Calculated properties

Q: What does ωB97M-V//ωB97X-D3(BJ) give for the gas-phase dissociative electron attachment e⁻ + AsO2(OH) → AsO(OH) + O⁻ (remark: not checked against measurements)?
A: The thermochemical threshold energy at 0 K is 1.24 eV.

Q: What does LAK give for Ba2 Ni1 Si3 in P-62m (r2SCAN-relaxed structure)?
A: The product ρλ of resistivity and mean free path (constant mean free path, along a) is 86.8 ×10⁻¹⁶ Ω m², the product ρλ of resistivity and mean free path (constant mean free path, along c) is 13.3 ×10⁻¹⁶ Ω m² and the product ρλ of resistivity and mean free path (constant mean free path, from the conductivity's mean over directions) is 30.5 ×10⁻¹⁶ Ω m².

Task: estimate the PBEsol ΔSCF on r²SCAN+rVV10 geometries result for a Hf atom (in Cl2Hf; bonded to 2 Cl, and to 4 N of the surface) of the adsorbed product of the step N-H* + N-HfCl3* → (N)2HfCl2* + HCl (earlier: HfCl4 binds at N-H and loses Cl as HCl) on β-Si$_3$N$_4$(0001) surface with 6.0 NH$_2$ and 6.0 NH groups per nm² (adsorption density 0.67 nm⁻²) (remark: its lab check passed, but had no case like this; its calibration, in a metal, may not carry over; the product may have lower forms; less sure for a transition metal in a compound).
Answer: core-level Hf 4f7/2 binding energy (from the vacuum level of the adsorbate-free surface, calibrated to one measured line) 19.72 eV

Q: What does HSE06 + transition-state theory with r²SCAN prefactors give for H_O (one H on an O site) in amorphous In-Ga-Zn oxide with In:Ga:Zn = 2:3:1 (averaged over sites) (remark: a learned potential made the glass; not checked against measurements; in r2SCAN it would probably ionise first at some sites)?
A: The log10 of the lowest-barrier hop's rate per second (charge +1, H moves among the metals, at 100 °C) is -4.2, the log10 of the lowest-barrier hop's rate per second (charge +1, H moves among the metals, at 250 °C) is 0.7 and the log10 of the lowest-barrier hop's rate per second (charge +1, H moves among the metals, at 400 °C) is 3.4.

Q: What does RPBE ΔSCF on r²SCAN+rVV10 geometries give for a clean TiC(100) slab (remark: its lab check passed, but had no case like this)?
A: The core-level C 1s binding energy (interior line, in the bulk, from the Fermi level, calibrated to one measured line) is 281.82 eV.

Task: estimate the r²SCAN-D4//PBE0-D3(BJ) result for the gas-phase reaction GaMe2(NEt2) → GaMe2(NHEt) + C2H4 (remark: not checked against measurements).
Answer: reaction enthalpy at 298 K 77.9 kJ/mol

Q: What does HSE06 + Boltzmann transport with a constant relaxation time give for Pd4 S1 in P-42$_1$c (r2SCAN-relaxed structure) (remark: the same calculation in r2SCAN missed its lab check on Hall coefficients for a constant mean free path; the mean Hall coefficient's sign depends on the scattering that is assumed)?
A: The ordinary weak-field Hall coefficient at 295 K (negative if electron-like) (field along a) is 1.57 ×10⁻¹⁰ m³/C, the ordinary weak-field Hall coefficient at 295 K (negative if electron-like) (field along c) is -3.52 ×10⁻¹⁰ m³/C and the ordinary weak-field Hall coefficient at 295 K (negative if electron-like) (averaged over directions) is -0.126 ×10⁻¹⁰ m³/C.

Task: estimate the r²SCAN+rVV10 on rescaled r²SCAN geometries result for O trapped at a vacancy of Si in Mo3Si in Pm-3n (remark: not checked against measurements).
Answer: log10 of the vacancies per host atom needed to trap half of the O (100 °C) -31.3, log10 of the vacancies per host atom needed to trap half of the O (400 °C) -17.6 and log10 of the vacancies per host atom needed to trap half of the O (800 °C) -11.3

Task: estimate the scalar-relativistic r²SCAN result for a pair of neutral Sb and Bi atoms in vacuum (interaction energy as a fraction of the bare internuclear repulsion, lowest state identified) (remark: not checked against measurements; lacks spin-orbit coupling, which matters here).
Answer: screening function (1.2 Å apart) 0.00307, screening function (1.3 Å apart) 0.00218, screening function (1.4 Å apart) 0.00155, screening function (1.5 Å apart) 0.00110, screening function (1.6 Å apart) 0.000767 and screening function (1.8 Å apart) 0.000339

Task: estimate the ωB97M-V//ωB97X-D3(BJ) result for Cl⁺ elimination from TiF$_2$Cl$_2$⁺ in vacuum to yield TiF$_2$Cl (remark: not checked against measurements).
Answer: dissociation energy at 0 K 5.17 eV

Q: What does RPBE//r²SCAN+rVV10 give for the etch step CF4(g) → CF3 (on 1 Cu) + F (on 2 Cu) (CF4 breaking its C-F bond) on pristine Cu(100) surface (simulation cell with a 1.01 nm² cross-section parallel to the surface) (remark: not checked against measurements)?
A: The adsorption energy before reaction (negative if bound) is 0.18 eV and the reaction energy (from the separated reactants to the product) is 0.63 eV.

Task: estimate the r²SCAN+rVV10//rev-vdW-DF2 result for star-C4 adsorbed on Al/Rh-terminated RhAl(110) (star-C4: three bare carbon atoms around a fourth) (remark: the same calculation in rev-vdW-DF2 missed its lab check).
Answer: formation energy (against CH4(g) and H2(g)) 10.79 eV

Q: What does HSE06 on r²SCAN geometries give for an O vacancy holding one H (charge 0; as H on metal; the missing O was bonded to 1 Ga and 3 Zn; nearest metals Ga at 1.8 Å, Zn at 2.0 Å, Zn at 2.0 Å, Zn at 2.6 Å and In at 3.3 Å) in non-crystalline In–Ga–Zn oxide with [In]:[Ga]:[Zn] = 1:3:6 (remark: not checked against measurements; a learned potential made the glass; this form is never the stable one in HSE06)?
A: The standard deviation of the whole ESR pattern from In, Ga and H hyperfine splittings is 89.9 mT, the standard deviation of the whole ESR pattern from In, Ga and H hyperfine splittings (without the nucleus that adds most) is 5.2 mT and the participation ratio of the spin (as a share of a cell of about 150 atoms) is 0.038.

Q: What does PBE0-D3(BJ) give for the gas-phase reaction Co(EtCp)2 → Co(EtCp)(CH3) + cyclo[C(CH2)CHCHCHCH] (remark: a ground state's spin is unsure; a bond opens before this saddle, over an unknown barrier)?
A: The magnitude of the transition state's imaginary frequency is 363 cm-1, the C-C distance in the transition state (breaking bond) is 1.957 Å, the Co-C distance in the transition state (breaking bond) is 2.812 Å and the Co-C distance in the transition state (forming bond) is 2.086 Å.

Q: What does r²SCAN with HSE06 band edges + a polaron self-interaction correction give for K on In's site in ZnInGaO4 in R3m (remark: the host's gap may be too narrow)?
A: The transition level above valence band (-1/-2) is 1.20 eV and the transition level below conduction band (-1/-2) is 1.83 eV.

Q: What does LC-ωPBE-D3(BJ)/SMD//B3LYP-D4 give for the aqueous cleavage of the Si-O bond of Si(SiH3)3-OH (a cluster model of silicon) by HF with H3O⁺ (extra explicit H2O: 3, etchant: 1 mol/L, preassociated, pathway: direct, no adduct) (remark: this method missed its lab check; the change with temperature is unreliable)?
A: The log10 of the Eyring rate per bond in s⁻¹ (80 °C, 1 mol/L of preassociated etchant) is 4.3.

Q: What does transition-state theory on ωB97M-V//r²SCAN+rVV10 give for the reaction C6H11O* + H* → C6H12O at a full inhibitor layer of 3-hexyne (bound by hexyne + H* → C6H11*; 2.7 per nm²) on OH-terminated amorphous TiO$_2$ (4.1 OH nm⁻²) (cell footprint 1.46 nm²) (remark: r2SCAN+rVV10 missed its lab check on layers' densities and losses; one patch of a glass that a learned potential made)?
A: The Arrhenius activation energy of the forward reaction (250 °C) is 0.77 eV, the log10 of the rate constant of the forward reaction in s⁻¹ (250 °C) is 5.7, the log10 of the reverse rate constant in s⁻¹ (250 °C) is 11.7, the Arrhenius activation energy of desorption of the gaseous product (250 °C) is 1.48 eV and the log10 of the rate constant of desorption of the gaseous product in s⁻¹ (250 °C) is 4.5.

Task: estimate the DFT (PBEsol) result for the hcp/bcc Ti(0001)/Mo(110) heterointerface (the lowest in energy of 3 small samples, listed from the bottom up, matched at 14:15 surface cells, strained by up to 0.7%, close-packed rows parallel, with about 25% of the atoms exchanged at random between the two interfacial planes) (remark: the same calculation in r2SCAN missed its lab check; the mixing is imposed, and needn't be stable).
Answer: work of adhesion (between the lower Ti and the upper Mo, including the energy of unmixing) 5.54 J/m²

Task: estimate the r²SCAN+rVV10//rev-vdW-DF2 result for CH$_2$CC(C)CHCHC* on Ni/Si-terminated NiSi(111) (remark: the same calculation in rev-vdW-DF2 missed its lab check).
Answer: formation energy (against CH4(g) and H2(g)) 9.83 eV

Task: estimate the r2SCAN meta-GGA result for an In atom (bonded to 5 O; to 6 O without the defect; 2.74 Å from the defect) at interstitial H (charge -1; as a hydroxyl; nearest metals In at 2.6 Å, In at 2.7 Å, In at 2.7 Å, In at 3.2 Å and In at 3.2 Å) in amorphous form of In$_2$O$_3$ (remark: such values missed their lab check, which had only other elements; a learned potential made the glass; it may ionize in a larger cell; metals trap two of the electrons, and in HSE06 such forms are almost never as stable as charge +1; includes a lasting rearrangement of the glass).
Answer: quadrupole coupling C_Q of ¹¹⁵In -268 MHz and field-gradient asymmetry η 0.28

Q: What does r2SCAN meta-GGA give for wurtzite-structure GaN containing 12.5 at.% lithium and 25 at.% silicon relative to total cations (zero stress, one Ga$_{30}$Si$_{12}$Li$_6$N$_{48}$ special quasirandom structure (SQS), single-domain) (remark: not checked against measurements)?
A: The elastic constant C11 is 337 GPa, the elastic constant C12 is 115 GPa, the elastic constant C13 is 87 GPa, the elastic constant C33 is 371 GPa and the elastic constant C44 is 97 GPa.

Q: What does r²SCAN on r²SCAN+rVV10 geometries give for a C atom (in C11H13Hf; bonded to 3 H and Hf) of the adsorbed product of the step O-H* + HfCp2Me2 → O-Hf(C5H5)2Me* + CH4 on hydroxylated m-HfO$_2$(-111) slab with 2.3 singly coordinated and 2.3 bridge-bonded OH groups per nm² of surface (adsorption density 0.76 nm⁻²) (remark: the product may have lower forms)?
A: The Bader charge of C (ground state) is -0.45 e, the Bader charge of C (with the core hole, counting its charge) is -1.25 e and the adsorbate's gain of Bader electrons with the core hole (which overstates the charge transfer) is 0.15.

Task: estimate the r2SCAN meta-GGA result for one impact of a neutral 6.8 eV Xe atom on pristine Pt(111) (target at 0 K, bombarded at 30° to the normal, line of incidence 1.34 and 1.09 Å from two Pt atoms in the top surface plane, when the incident particle experiences the largest force) (remark: not checked against measurements; one trajectory, not a mean).
Answer: potential energy (relative to the slab at rest and the projectile far away) 3.15 eV

Task: estimate the PBEsol ΔSCF on r²SCAN+rVV10 geometries result for a Ga atom (bonded to 3 C, and to O of the surface) of intact adsorbed GaMe3 on a-Al$_2$O$_3$ (7.2 F/nm²) (adsorption density 0.90 nm⁻²) (remark: not checked against measurements; one small patch, and a learned potential made the glass; the surface is metastable, as it has a lower form; at best metastable, as a reacted form is lower; a bond of the surface opens).
Answer: core-level Ga 2p3/2 binding-energy shift (relative to Ga bonded to 3 C in gaseous GaMe3) 0.80 eV

Q: What does r²SCAN-D4//ωB97X-D3(BJ) give for the gas-phase dissociation AlH(NMe2)2 → Al(NMe2)2 + H (remark: not checked against measurements)?
A: The bond dissociation energy at 0 K is 3.51 eV.

Q: What does r²SCAN + T-matrix and Boltzmann transport give for interstitial Al in zinc-blende GaAs in F-43m (charge +3, no free-carrier scattering) (remark: this method missed its lab check on dopants that give free carriers; the defect's scattering is probably a little low)?
A: The lattice thermal conductivity at 300 K (1e17 defects/cm³) is 42.5 W/(m K), the lattice thermal conductivity at 300 K (1e18 defects/cm³) is 42.2 W/(m K), the lattice thermal conductivity at 300 K (1e19 defects/cm³) is 39.1 W/(m K), the lattice thermal conductivity at 300 K (1e20 defects/cm³) is 26.3 W/(m K) and the lattice thermal conductivity at 300 K (1e21 defects/cm³) is 12.8 W/(m K).

Q: What does r²SCAN + spin-orbit coupling give for Li2 Pd1 in P6/mmm (remark: not checked against measurements; the phonons aren't converged; the lattice has imaginary phonons at 295 K in one or more functionals)?
A: The product ρλ of resistivity and mean free path (constant mean free path, along a) is 20.4 ×10⁻¹⁶ Ω m², the product ρλ of resistivity and mean free path (constant mean free path, along c) is 7.33 ×10⁻¹⁶ Ω m² and the product ρλ of resistivity and mean free path (constant mean free path, averaged over directions) is 12.8 ×10⁻¹⁶ Ω m².

Q: What does r²SCAN+rVV10 give for a substrate-free film comprising 5 (111) cation planes of the cubic ZrO$_2$ crystal (P-43m) (clean surface, symmetry-constrained) (remark: not checked against measurements; keeps its phase only while its symmetry is held)?
A: The surface stress along the cell's 7.22 Å edge (positive if tensile) is 5.27 N/m, the surface stress perpendicular to the cell's 7.22 Å edge (positive if tensile) is 5.27 N/m and the magnitude of the shear surface stress along the cell's 7.22 Å edge is 0.00 N/m.

Q: What does PBE0-D3(BJ) on r²SCAN+rVV10 geometries give for the reaction Si-Si + H2 → Si-H + H-Si of one molecule with one Si-Si bond in hydrogenated a-Si containing 10 atomic percent hydrogen (represented by H$_{12}$Si$_{108}$) (one typical site, d(Si–Si) = 2.33 Å, attacked Si bound to 4 Si, leaving Si to 4 Si, ∠(attacked–leaving–neighbor) = 89°, 111°, 134°) (remark: barely checked against measurements; a learned potential made the glass; other bonds change too; some cells of the glass have a lower form; probably about 0.2 eV too low, to judge by coupled cluster on molecules)?
A: The transition-state energy (relative to the free gas and the empty glass) is 1.79 eV.

Q: What does HISS give for V_O with added N near the a-Al$_2$O$_3$/a-InGaZnO$_4$ interface (depth in a-Al$_2$O$_3$ = 0.4 Å, relative to interface 2) (remark: one site in one model; includes a wider rearrangement of the stack; an unsure charge correction; a lower structure may be missing; not checked against measurements)?
A: The binding energy (positive if bound) relative to a free N atom (charge +2 before and after) is 2.23 eV, the binding energy (positive if bound) relative to a free N atom (Fermi level at the VBM of amorphous InGaZnO4) is 6.95 eV, the binding energy (positive if bound) relative to a free N atom (Fermi level at mid-gap of amorphous InGaZnO4) is 3.40 eV and the binding energy (positive if bound) relative to a free N atom (Fermi level at the CBM of amorphous InGaZnO4) is 5.11 eV.

Q: What does r2SCAN meta-GGA give for the C$_{\mathrm{N}}$–H$_{\mathrm{i}}$ center in sinoite (Si$_2$N$_2$O) (charge 0, C1 symmetry, local vibrational mode: the only one, mainly a stretch of C-H)?
A: The isotope shift of the harmonic wavenumber (D in place of the defect's H) is -795.8 cm-1, the harmonic H/D wavenumber ratio (D in place of the defect's H) is 1.365 and the isotope shift of the harmonic wavenumber (¹³C in place of ¹²C at the defect's C) is -8.1 cm-1.

Task: estimate the r²SCAN+rVV10 result for a surface Ru atom (bonded to O and 9 Ru, and to Se of the adsorbate; 1.1 Å below the adsorbate-free surface's top heavy atom; one of 2 alike) beside reacted H2Se (split into HSe (on Ru) and H (on Ru)) on Ru(0001), with a quarter layer of O in hcp hollows (2×2) (coverage 0.99 per nm²) (remark: other products may be lower).
Answer: bond length Ru-O 2.04 Å, shortest bond length Ru-Ru 2.55 Å, longest bond length Ru-Ru 2.87 Å and bond length Ru-Se (to the adsorbate) 2.95 Å